Simulation summary

crystal, symmetry, system, functional, result
SrPbPBr, #25, -, GW (G₀W₀@PBE), computed bandgap energy 0.98 eV
Pb2BiTaO6, C2/m, "-3% biaxial strain in the (100) plane, other dimensions held", PBEsol, me* 0.44 m₀